{"formula": "Y4In2O9", "sg": "Cm", "xc": "HSE06", "remark": "doubtful: it includes the strain energy of another functional's geometry", "mixing enthalpy with respect to C2/m Y2O3 and C2/m In2O3 [meV per atom]": 33.73}